First-principles data

[DFT-r2SCAN] HfTiWPd in P4mm, on the lattice of HfTiNbPd: resistivity at 300 K = 20.4 μΩ cm
[BEEF-vdW] TaNb6Ag in No. 200: volume = 18.4 Å³ per atom
[r2SCAN+rVV10] BaSrCaWO6 in Cm: volume = 14.2 Å³ per atom
[DFT-HSE06] Y2AgHgGa4Al2 in No. 21: bulk modulus = 83 GPa
[DFT-HSE06] AuZn5 in No. 189, -1.5% biaxial strain in the (0001) plane: lowest optical phonon at the zone centre (negative if imaginary) = 82.16 cm⁻¹
[BEEF-vdW] Ni2CuSn in I-4m2: resistivity times mean free path, ρλ (in the basal plane) = 7.917 10⁻¹⁶ Ω m², resistivity times mean free path, ρλ (along c) = 7.366 10⁻¹⁶ Ω m²
[DFT-r2SCAN] Hg2SnGeAsP3 in P1: density = 6.411 g/cm³, mean distance to the nearest neighbour = 2.433 Å, lattice constant a = 5.865 Å, lattice constant b = 5.891 Å, lattice constant c = 7.038 Å, mean distance from P to its 4 nearest neighbours = 2.501 Å
[DFT-HSE06] PdGaO2 in No. 166: lowest optical phonon at the zone centre (negative if imaginary) = 145.1 cm⁻¹
[DFT-PBEsol] BaIn2Ga2 in No. 139: volume = 25.1 Å³ per atom
[PBEsol+D3(BJ)] CsRbLi4AsP in Pmm2: highest zone-centre vibration of the computed cell = 497.2 cm⁻¹
[LDA (VWN)] AgCuAl2 in No. 186: density of states within about 0.2 eV of the Fermi level = 0.256 states/eV per atom
[DFT-PBEsol] Mg2ZnN2 in No. 12 (remark: doubtful): mean electronic relative permittivity = 6.203, mean lattice thermal conductivity at 300 K = 8.162 W/(m K), mean lattice thermal conductivity at 300 K with a single isotope of each element = 8.382 W/(m K), long-wavelength refractive index (mean over directions) = 2.490